When Al_B in CsB3H3 [Fm-3m] (substituted fraction x = 1/24) is calculated with DFT-LDA (remark: doubtful: it includes the strain energy of another functional's geometry), the substitution energy E_sub is 1.91 eV. When Bi_Te in MgZn3Se3Te [P3m1] (substituted fraction x = 1/4) is calculated with DFT (PBEsol) (remark: doubtful: the moment doesn't fit the electron count, so bands are partly filled on this k-mesh), the M_tot per cell is 0.556 μ_B and the maximum local spin moment is 0.121 μ_B. We ran r2SCAN meta-GGA on a (010)-oriented V2Ti2O7 surface [P-1] (film thickness 5.0 Å) and found that its E_surf is 0.87 J/m2. We ran r2SCAN+SOC on Bi_Hg in ordered Hg0.5Zn0.5Se [I-42d] (substituted fraction x = 1/10) and found that its substitution energy E_sub is 1.49 eV. When Ti2Ni2AlBi [I-42d] is calculated with DFT (PBEsol), the G_VRH is 71.10 GPa, the Young's modulus E in the Hill approximation is 180.3 GPa, the elastic constant C11 is 231.1 GPa, the elastic constant C12 is 81.75 GPa and the elastic constant C13 is 78.18 GPa. We ran r2SCAN+D3(BJ)-ATM on a neutral F interstitial in MgZn2Te3 [I-4m2] (30-atom cell, from the pure elements) and found that its E_form is -2.91 eV. We ran r2SCAN meta-GGA on the (100) surface of Ca2CuFeO3S [P4/nmm] (7.5 Å film) (remark: doubtful: so small a gap may close between the k-points) and found that its calculated band-gap energy is 0.09 eV. When a (100)-oriented Pb2HgS3 surface [C2/m] (film thickness 18.0 Å) is calculated with DFT (PBEsol), the electron affinity χ is 4.02 eV. We ran DFT (PBEsol) on the (010) surface of Ag2Cu7Al3 [Imm2] (5.5 Å film) and found that its density of states within about 0.2 eV of the Fermi energy is 0.368 states/eV per atom. When V_O[0] (next to 1 Cd, 3 Mg and 2 Zn) in Mg2CdZnO4 [P4/mmm] (32-atom host supercell) is calculated with HSE06 hybrid DFT, the calculated widest band gap in the vicinity of the Fermi level is 2.206 eV and the calculated HOMO-LUMO energy gap ΔE_HL is 2.206 eV. We ran HISS+SOC on a (100)-oriented CsCuSe surface [Cmcm] (film thickness 5.4 Å) and found that its calculated minimum direct band gap is 2.556 eV. We ran vdW-DF-C09 on Pt8In [I4/mmm] (remark: doubtful: it includes the strain energy of another functional's geometry) and found that its enthalpy of formation is -0.16 eV per atom. When C_N (next to 2 Nb and 4 Zr) in Zr2TiNb2N5 [I4mm] (substituted fraction x = 1/25) is calculated with HSE06 hybrid DFT, the density of states within about 0.4 eV of the Fermi energy is 0.319 states/eV per atom. We ran TM on Ag_Pt[0] in LaPt2Ag3 [P6/mmm] (relative to the pure elements, supercell of 36 atoms) (remark: doubtful: it includes the strain energy of another functional's geometry) and found that its E_form is 0.46 eV. When a (11-20)-oriented Ca2Zn2SiGe surface [P-6m2] (film thickness 4.2 Å) is calculated with HSEsol, the calculated band-gap energy is 0.40 eV. When N_S (next to 1 Hf and 2 V) in a sheet of Hf2VS4Te2 (substituted fraction x = 1/12) is calculated with r2SCAN meta-GGA, the density of states within about 0.4 eV of the Fermi energy is 0.263 states/eV per atom, the spin polarisation near the Fermi level is 60.21 %, the M_tot per cell is 4.242 μ_B and the maximum local spin moment is 1.575 μ_B.